Compound & Case & Theory & Remark & Result \\
\hline
gas-phase dissociative electron attachment e⁻ + GaMe(NCO) → Ga(NCO) + CH3⁻ & - & CCSD(T)//ωB97X-D3(BJ) & not checked against measurements & thermochemical threshold E$_{th}$(0 K) 0.83 eV \\
an O vacancy with added 2 F near the interface of amorphous Al2O3 on amorphous In3GaZn2O8 & 0.4 Å into the amorphous In3GaZn2O8 from interface 1 & r2SCAN & one site in one model; a lower structure may be missing; not checked against measurements & E$_{bind}$ (>0 if bound) with respect to 2 separate F_i at 5.9 Å inside a-In$_3$GaZn$_2$O$_8$, E$_F$ at the a-In$_3$GaZn$_2$O$_8$ valence-band maximum 0.89 eV; F binding energy, positive when bound, referenced to 2 separate F_i 5.9 Å into a-In$_3$GaZn$_2$O$_8$, E$_F$ at mid-gap of a-In$_3$GaZn$_2$O$_8$ 0.89 eV; F binding energy, positive when bound, referenced to 2 separate F_i 5.9 Å into a-In$_3$GaZn$_2$O$_8$, E$_F$ at the CBM of a-In$_3$GaZn$_2$O$_8$ 0.89 eV \\